First-principles data

Calculations on SrMgAl (P4/nmm) with PET-OMAD-S (machine-learned potential) yield a bulk modulus of 31 GPa.